First-principles data

Calculations on an O atom (bonded to 1 In, 1 Ga and 1 Zn; 3.41 Å from the defect) at an O vacancy holding one H (charge -1; as H on metal; the missing O was bonded to 1 Ga and 2 Zn; nearest metals Ga at 1.8 Å, Zn at 2.3 Å, Zn at 2.7 Å, In at 3.1 Å and Ga at 3.8 Å) in a-InGaZnO$_{4}$ at a low density of 4.75 g/cm³ with r2SCAN (remark: not checked against measurements; a learned potential made the glass; metals trap two of the electrons, and in HSE06 such forms are almost never as stable as charge +1; without the cell's charged background, about 0.2 eV higher per unit of positive charge; with the core hole its sign may differ) yield an initial-state O 1s binding-energy shift (relative to its element's mean in the defect-free film) of -0.37 eV and an initial-state O 1s binding-energy shift (relative to the same atom without the defect) of 0.12 eV.